{"compound": "rhombohedral Fe2YZn", "space_group": "R3m", "method": "PBEsol", "c12 [GPa]": 94.94, "c13 [GPa]": 60.69, "c33 [GPa]": 124.0, "c44 [GPa]": 44.42, "maximum local spin moment [Bohr magnetons]": 1.424, "polycrystalline Poisson's ratio ν (Hill average)": 0.296}
{"compound": "trigonal MoO6RbTe", "space_group": "P312", "system": "uniaxial [0001] strain of +1%", "method": "LDA", "calculated band gap [eV]": 0.00}
{"compound": "rhombohedral TaW4", "space_group": "R-3m", "system": "under biaxial strain of +2% in the (11-20) plane", "method": "r²SCAN", "calculated band gap [eV]": 0.00}
{"compound": "cubic Al2OTi6", "space_group": "Fm-3m", "method": "r²SCAN", "formation energy from the elements [eV per atom]": -0.92}